Calculated properties

Sc adatom on free-standing monolayer 2H-MoSe2 / HSE (remark: the same atoms are lower as another defect; such sites, shapes and spins missed their lab check) / perpendicular height of the Sc atom above the sheet's outermost atomic plane for q = +1: 1.76 Å / Bader charge of the Sc atom in charge state +1: 1.25 e / separation between the Sc atom and its closest neighbour, Se, for q = 0: 2.66 Å / perpendicular height of the Sc atom above the sheet's outermost atomic plane for q = 0: 1.84 Å / Bader charge of the Sc atom in charge state 0: 1.03 e / separation between the Sc atom and its closest neighbour, Se, for q = -1: 2.39 Å